Computed values

the gas-phase dissociative ionization e⁻ + C2F5I → CF2ICF2⁺ + F + 2 e⁻, parent molecule: pentafluoroiodoethane | PBE0-D3(BJ)//ωB97X-D3(BJ) | thermochemical threshold energy at 0 K: 13.50 eV
DEA reaction of an isolated Ge(CF3) molecule yielding Ge⁻ and neutral CF3 | ωB97M-V//ωB97X-D3(BJ) (remark: not checked against measurements) | thermochemical threshold energy at 0 K: 1.47 eV